Calculations on Y(CO3)2 (space group I-42d, #122) with r2SCAN yield a mean Bader charge (Y) of 2.41 e, a mean Bader charge (C) of 2.45 e and a mean Bader charge (O) of -1.22 e.

Calculations on Mg2Au2Zn (space group P4/mbm) with r2SCAN yield a mean Bader charge (Mg) of 1.60 e, a mean Bader charge (Au) of -1.70 e and a mean Bader charge (Zn) of 0.19 e.